TiWSn$_{4}$ in F222, no. 22
functional: DFT (r2SCAN)
formation enthalpy: 0.01 eV per atom

Y$_{2}$MgPdO$_{5}$ in P2$_{1}$/m, no. 11
functional: DFT (r2SCAN)
formation enthalpy: -2.83 eV per atom

Fe$_{2}$SeS$_{2}$ in C2/c, no. 15
functional: r2SCAN+rVV10
formation enthalpy: -0.42 eV per atom

Mo$_{5}$B$_{3}$ in I4/mcm, no. 140
functional: DFT (r2SCAN)
formation enthalpy: -0.37 eV per atom

FeInReO$_{6}$ in P-42$_{1}$m, no. 113
functional: DFT (r2SCAN)
formation enthalpy: -1.70 eV per atom

LiBiO$_{2}$ in P4mm, no. 99
functional: r2SCAN+rVV10
formation enthalpy: -1.55 eV per atom

B1 cadmium(II) telluride
functional: r2SCAN+rVV10
formation enthalpy: -0.40 eV per atom
experiment: CdTe (zincblende, F-43m): formation enthalpy = -22.1 kcal/mol

Mn$_{2}$PtAl in P6$_{3}$/mmc, no. 194
functional: DFT (r2SCAN)
formation enthalpy: -0.56 eV per atom

CuIr2O5 in P2/m, no spin
functional: DFT (r2SCAN)
formation enthalpy: -0.85 eV per atom

Ti$_{7}$FeC$_{6}$N$_{2}$ in Fm-3m, no. 225
functional: DFT (r2SCAN)
formation enthalpy: -1.01 eV per atom

Zn$_{3}$Cr$_{2}$O$_{8}$ in Cmce, no. 64
functional: r2SCAN+U
formation enthalpy: -1.70 eV per atom

Ta$_{2}$S$_{5}$ in C2/m, no. 12
functional: r2SCAN+rVV10
formation enthalpy: -1.05 eV per atom

FeAuSi$_{2}$ in P2/c, no. 13
functional: DFT (r2SCAN)
formation enthalpy: -0.14 eV per atom

MgVBe$_{2}$ in P4/mmm, no. 123
functional: DFT (r2SCAN)
formation enthalpy: 0.19 eV per atom

NaLuGe in Pnma, no. 62
functional: DFT (r2SCAN)
formation enthalpy: -0.48 eV per atom

lanthanum pyrosilicate (La$_{2}$Si$_{2}$O$_{7}$) in Pnma, no. 62
functional: hybrid DFT (HSE06)
formation enthalpy: -3.35 eV per atom